a free-standing (001) film of 6 cation layers cut from tetragonal (P42/nmc) HfO2, indexed on a 3.6 × 3.6 × 5.2 Å cell, with 4 H2O taken up on each face per 25 Å² cell; r2SCAN on r2SCAN+rVV10 geometries (remark: not checked against measurements; it may have no barrier to the lower form; some molecules are loosely bound and turn easily; sensitive to the arrangement of H; only metastable); magnitude of the difference between its faces' vacuum levels: 0.01 eV